{"formula": "(Sr, Hf)-codoped w-AlN with Sr on 4.17% and Hf on 4.17% of cation sites", "case": "zero pressure, one Al44Sr2Hf2N48 SQS", "xc": "r²SCAN+rVV10", "density ρ [g/cc]": 3.808, "effective frequency of polar phonons polarised perpendicular to c [1/cm]": 638, "effective polar phonon frequency parallel to c [1/cm]": 540}
{"formula": "interstitial F at the Σ3 (112)[1-10] symmetric tilt grain boundary in fluorite CoSi2", "case": "number of solute atoms per unit GB area = 2.89 nm⁻²", "xc": "PBEsol + Landauer transport", "remark": "the same calculation in r2SCAN missed its lab check on pure metals' clean boundaries; may not be converged", "impurity-induced excess boundary resistance (resistance × area) [fΩ m²]": 1.09, "specific resistance [fΩ m²]": 2.70, "average probability of electron reflection [%]": 68.8, "Landauer conductance per unit cross-sectional area [×10¹⁵ S/m²]": 0.2551}
{"formula": "a-InGaZnO (In:Ga:Zn = 1:1:4)", "case": "O atom (neighbours Zn at 1.92 Å (which has 4 O), Zn at 2.00 Å (4 O), Zn at 2.01 Å (4 O), Zn at 2.05 Å (4 O); 2.42 Å from the defect) at an O vacancy (charge +2; the missing O was bonded to 1 Ga and 3 Zn; nearest metals Zn at 2.2 Å, Zn at 2.4 Å, Ga at 2.4 Å, Zn at 2.6 Å and Ga at 3.1 Å), spectral broadening 1 eV, measured ZnO peak used as the energy calibration standard", "xc": "r²SCAN with a full core hole", "remark": "not checked against measurements; a learned potential made the glass", "O K-edge absorption cross section at the 1st of 3 peaks [Mb]": 1.19, "O K-edge XAS peak cross-section (peak 2 of 3) [Mb]": 0.70, "oxygen K-edge X-ray absorption cross section at peak 3 of 3 [Mb]": 0.44}
{"formula": "HfSiO4 in non-crystalline form", "case": "reaction Hf-O + H2O → Hf-OH + H-O of one molecule with one Hf-O bond, one bond selected for low E_TS, r = 2.1 Å, CN(attacked Hf) = 5 O, CN(leaving O) = 3 Hf, θ(Hf–O–Hf) = 97° and 108° relative to the bond", "xc": "PBE0-D3(BJ) on r²SCAN+rVV10 geometries", "remark": "a learned potential made the glass", "calculated E_g (Γ point, unreacted cell without the molecule) [eV]": 6.72, "calculated Γ–Γ gap of the periodic cell at the reactant-complex geometry [eV]": 6.79}
{"formula": "amorphous InGaZnO4 of low density (5.24 g/cm³)", "case": "Zn atom (with a share of the trapped electrons; neighbours O at 1.95 and 2.27 Å; H at 1.75 Å; nearest metal Ga at 2.32 Å; 1.75 Å from the defect) at an O vacancy holding one H (charge -1; as H on metal; the missing O was bonded to 1 In and 2 Zn; nearest metals Zn at 1.9 Å, In at 2.4 Å, Zn at 2.8 Å, Ga at 3.2 Å and Ga at 3.4 Å)", "xc": "r2SCAN", "remark": "a learned potential made the glass; metals trap two of the electrons, and in HSE06 such forms are almost never as stable as charge +1", "change in s-orbital occupation in the atomic sphere relative to the same atom in the defect-free structure": 0.13}
{"formula": "wz-AlN with a cation-site Gd concentration of 16.7%", "case": "(0001) thin film under -1% biaxial strain, one quasirandom Al40Gd8N48 supercell, monodomain state", "xc": "r²SCAN+rVV10", "remark": "not checked against measurements", "elastic modulus C11 [GPa]": 324, "elastic modulus C12 [GPa]": 147, "elastic modulus C13 [GPa]": 118, "elastic modulus C33 [GPa]": 319, "elastic modulus C44 [GPa]": 87}
{"formula": "a-InGaZnO (In:Ga:Zn = 5:1:3)", "case": "Ga atom (bonded to 4 O; 3.09 Å from the defect) at interstitial H (charge -1; as a hydroxyl; nearest metals Zn at 2.3 Å, Zn at 2.6 Å, Zn at 2.6 Å, In at 2.7 Å and Ga at 3.0 Å)", "xc": "r2SCAN", "remark": "not checked against measurements; a learned potential made the glass; it may ionize in a larger cell; metals trap two of the electrons, and in HSE06 such forms are almost never as stable as charge +1; without the cell's charged background, about 0.2 eV higher per unit of positive charge; with the core hole its sign may differ", "Ga 1s binding energy shift without final-state effects, relative to the Ga average in the defect-free film [eV]": 0.39, "Ga 1s binding energy shift in the initial-state approximation, relative to the same atom without the defect [eV]": 0.08}
{"formula": "gas-phase dissociative ionization e⁻ + 1,3,5-C6H3F3 → C6H2F3⁺ (SMILES Fc1[c]c(F)cc(F)c1) + H + 2 e⁻", "case": "parent molecule: 1,3,5-trifluorobenzene", "xc": "CCSD(T)//ωB97X-D3(BJ)", "thermochemical threshold at 0 K [eV]": 14.68}
{"formula": "the reaction CH2CH(C)O* + O* → CHCH(C)O* + OH* on Mo(111)", "xc": "RPBE//rev-vdW-DF2", "E_a relative to separately adsorbed reactants [eV]": 1.39}
{"formula": "theta-aluminum oxide", "case": "O-site vacancy adjacent to an O-site vacancy (VO–VO), lowest-energy configuration for each charge state", "xc": "r2SCAN", "remark": "not checked against measurements", "relaxation volume in charge state -1 with the Fermi level at the valence band maximum [Å^3]": -1.3, "relaxation volume at charge -1, Fermi level at the bottom of the conduction band [Å^3]": -8.4}
{"formula": "amorphous Ga-Zn mixed oxide with a molar Ga-to-Zn ratio of 5:1", "case": "Ga atom (bonded to 4 O at 1.78 to 1.93 Å), defect-free, melt-quenched sample 1", "xc": "r²SCAN with semicore states", "remark": "such values missed their lab check; a learned potential made the glass", "⁷¹Ga quadrupole coupling C_Q (eQV_zz/h) [MHz]": 28.0}
{"formula": "one Pd atom on free-standing monolayer 1T-ZrS2 with one S vacancy in the upper face", "case": "where it lands from below", "xc": "r²SCAN+rVV10", "remark": "this method missed its lab check", "atom height above the monolayer mid-plane [Å]": -1.63}
{"formula": "a-InGaZnO (In:Ga:Zn = 5:1:6)", "case": "In atom (neighbours O at 2.06, 2.15, 2.18 and 2.32 Å; H at 1.81 Å; nearest metal Zn at 3.10 Å; 1.81 Å from the defect) at an O vacancy holding one H (charge -1; as H on metal; the missing O was bonded to 3 In; nearest metals In at 1.9 Å, In at 2.2 Å, In at 2.4 Å, In at 2.5 Å and Ga at 3.6 Å)", "xc": "r²SCAN ΔSCF", "remark": "not checked against measurements; a learned potential made the glass; it may ionize in a larger cell; metals trap two of the electrons, and in HSE06 such forms are almost never as stable as charge +1; includes a lasting rearrangement of the glass; without the cell's charged background, about 0.2 eV higher per unit of positive charge", "In 3d core-level shift (CLS) from the mean In binding energy in the pristine film [eV]": 0.24}
{"formula": "gaseous TeCl(NH2)", "case": "name: amidochlorotellurium", "xc": "CCSD(T)//ωB97X-D3(BJ)", "remark": "not checked against measurements", "vertical ionisation energy (VIE) [eV]": 8.60, "first adiabatic ionization energy [eV]": 8.39, "vertical electron affinity [eV]": 0.09, "adiabatic EA [eV]": 1.45, "VDE of the anion [eV]": 3.00}
{"formula": "free-standing wurtzite (P6_3mc) ZnO(11-20) slab with 5 cation layers", "case": "bare surfaces", "xc": "r²SCAN+rVV10", "remark": "not checked against measurements", "E_surf (mean of both faces) [J m⁻²]": 1.35, "E − E_bulk(wurtzite, P63mc) [meV per cation]": 490.7, "unsigned vacuum potential jump ΔV_vac between opposite faces [eV]": 0.00}
{"formula": "acid dissociation [ZrCl3(OH)(H2O)2] ⇌ [ZrCl3(OH)2(H2O)]⁻ + H⁺ in water", "xc": "DLPNO-CCSD(T)/CBS//B3LYP-D4 plus ωB97M-V/SMD solvation with no outer waters and a literature proton hydration energy", "remark": "the same calculation in ωB97M-V/SMD missed its lab check; the method's mean absolute error on like measurements is 4.4 log units", "−log K_a at 25 °C": 2.2}
{"formula": "cubic rocksalt (B1) AlN with zinc and titanium substituting 8.33% and 8.33% of the cations, respectively", "case": "zero pressure, one Al40Zn4Ti4N48 SQS", "xc": "PBEsol", "remark": "not checked against measurements", "unit-cell parameter a [Å]": 4.088}
{"formula": "copper", "sg": "No. 225", "case": "substitutional Be on the Cu site at the (111) extrinsic stacking fault", "xc": "r2SCAN", "remark": "this method missed its lab check", "Δγ per 1% of sites (dilute random solution estimate) [mJ/m²]": -3.0}
{"formula": "aqueous conversion of [As(C3H3O4)(OH)2] (trigonal pyramidal, singlet, ligand bound by 1 carboxyl O, protonated at carboxyl O) to [As(C3H2O4)(OH)] (trigonal pyramidal, singlet, ligand bound by 2 carboxyl O)", "case": "balanced by liquid water; ligand, in any protonation state: malonate", "xc": "PBE0-D3(BJ)/SMD//B3LYP-D4 with no outer waters", "remark": "not checked against measurements", "change in standard Gibbs free energy at 25 °C [kJ mol⁻¹]": 13.0}
{"formula": "wz-Al0.83Sc0.17N with a cation-site Ga concentration of 50%", "case": "σ = 0, Ga24Al16Sc8N48 SQS (one configuration), homogeneous P reversal, wurtzite → h-BN-like → inverted wurtzite", "xc": "HSE06 on r²SCAN+rVV10 geometries", "calculated VBM–CBM gap (at the transition state) [eV]": 3.31}
{"formula": "gaseous BMe2(OAc)", "case": "name: (acetato)dimethylborane", "xc": "r²SCAN-D4//ωB97X-D3(BJ)", "remark": "not checked against measurements; the ion is at best metastable; a dipole-bound anion wouldn't show in this basis", "adiabatic EA [eV]": -0.22}
{"formula": "Co2 cluster adsorbed on the bare TiN(111) surface with Ti termination", "case": "lowest-energy geometry found, no chemical reaction with the support", "xc": "r²SCAN+rVV10", "remark": "this method missed its lab check; the slab's magnetism may be an artefact; its magnetic state differs between methods", "E_b = [n E_adatom/slab − E_cluster/slab − (n − 1) E_slab]/n [eV]": 0.12, "reaction energy for cluster(N) → cluster(N−1) + isolated adatom, all adsorbed [eV]": 0.23, "binding energy per atom relative to free atoms (positive = bound) [eV]": 4.29}
{"formula": "lutetium monosilicide", "sg": "No. 63", "case": "Si_Lu-V_Lu pair", "xc": "RPBE", "remark": "the same calculation in r2SCAN missed its lab check on diffusion in compounds; its lowest form is 2 × Lu vacancy plus Si interstitial; a lower path may exist", "b-direction migration barrier E_m (reference: lowest metastable intermediate on the path) [eV]": 1.75, "transition-state energy for migration along the b axis, referenced to the unreconstructed defect [eV]": 1.81, "c-axis migration barrier [eV]": 1.50, "activation enthalpy for diffusion parallel to c, ΔH_f + ΔH_m, at stoichiometry and 300 °C [eV]": 5.67, "diffusion barrier along [001] with the lowest metastable state along the pathway as the energy zero [eV]": 1.44, "saddle-point energy relative to the unreconstructed defect, along c [eV]": 1.50}
{"formula": "germanium", "case": "As interstitial migration, path: the lowest for long-range travel, charge +1", "xc": "r2SCAN", "remark": "a rival form or path lies close; this method missed its lab check", "activation volume for migration (positive when the barrier increases with pressure) [Å^3]": -3.0, "rate of change of the diffusion barrier with equibiaxial tensile strain in the (001) plane, lowest value over orientations [meV/%]": -27, "maximum ∂E_m/∂ε_biax over orientations, (001) plane, tensile strain positive [meV/%]": 79, "lowest (signed) strain coefficient of the migration energy among orientations, under uniaxial tension along [110] [meV/%]": -63, "max. dE_m/dε over orientations (uniaxial stress ∥ [110], tensile ε > 0) [meV/%]": 63}
{"formula": "antipolar Pbca phase of HfO2 with Ca substituted on 3.12% of the cation sites and 1.56% of the O sites vacant for charge compensation", "case": "epitaxially strained to the (001) plane of the polar phase at +3% biaxial strain, in its own lowest-energy orientation, single Hf31CaO63 SQS", "xc": "LDA", "remark": "not checked against measurements", "shortest pseudocubic lattice parameter [Å]": 4.838, "intermediate axis length of the pseudocubic unit cell [Å]": 5.130, "longest pseudocubic lattice parameter [Å]": 5.341}
{"formula": "antipolar Pbca phase of Hf0.5Zr0.5O2 with Sc substituted on 6.25% of the cation sites and 1.56% of the O sites vacant for charge compensation", "case": "epitaxially strained to the (111) plane of the polar phase at 0% biaxial strain, in its own lowest-energy orientation, single Hf15Zr15Sc2O63 SQS", "xc": "r²SCAN+rVV10", "effective number of nearest neighbors of Sc": 6.3, "mean bond length at Sc sites [Å]": 2.143, "effective number of nearest neighbors of Hf": 6.8, "mean bond length at Hf sites [Å]": 2.133, "effective number of nearest neighbors of Zr": 6.7, "mean bond length at Zr sites [Å]": 2.146}
{"formula": "O at an interstitial site in a-Ga2O3", "case": "peroxide dumbbell when relaxed at charge 0, O–Ga bonds of 1.89/2.02 Å at one end and 1.88/2.05 Å at the other, ε_F at CBM, vs. ½O2", "xc": "r2SCAN", "remark": "a learned potential made the glass; not checked against measurements, and a related check on crystals missed; a single hole may be bound too weakly; one site in one model", "defect formation energy E^f[X^q] for q = -1 [eV]": 0.24}
{"formula": "Mo(HF)NF adsorbed on Mo/N-terminated β-Mo2N(001)", "xc": "RPBE//rev-vdW-DF2", "remark": "the same calculation in rev-vdW-DF2 missed its lab check; some starts fell apart, so it may be short-lived", "ΔE_form (ref. Mo(s), HF(g), NH3(g), H2(g)) [eV]": -0.01}
{"formula": "pseudomorphic rhodium on the bare (100) face of cubic-phase TaN", "xc": "r²SCAN+rVV10", "lattice misfit of the film to the substrate, relative to the film's own fcc (100) (positive = film under tensile strain) [%]": 15.8, "coherency strain relative to bcc (100) with the same volume per atom (tensile positive) [%]": 3.2}
{"formula": "silicon", "case": "As substitutional adjacent to C in an interstitial position (As(Si)–C(i)), charge 0, spin 1/2, about Cs symmetry, nucleus: C with 2 Si at 1.85 to 1.86 Å and 1 As at 1.90 Å, part of the defect and with the most spin", "xc": "DD-PBE0 on HSE06 geometries", "remark": "sensitive to the k-mesh", "¹³C isotropic hyperfine parameter a_iso [MHz]": 56.5, "dipolar ¹³C hyperfine coupling constant T (A∥ = a_iso + 2T) [MHz]": 49.3, "Voronoi atomic spin population ρ [electrons]": 0.553}
{"formula": "an isolated pair of neutral S and Fe atoms", "case": "lowest electronic state found, spin-unrestricted", "xc": "scalar-relativistic r²SCAN", "⟨S**2⟩ at r = 1.8 Å": 6.04}
{"formula": "thiospinel CuRh2S4", "case": "relaxed using the r2SCAN functional", "xc": "LAK + Boltzmann transport with a constant relaxation time", "remark": "the same calculation in r2SCAN missed its lab check on Hall coefficients for a constant mean free path; the mean Hall coefficient's sign depends on the scattering that is assumed", "ordinary R_H (295 K, B → 0) [×10⁻¹⁰ m³/C]": -1.44}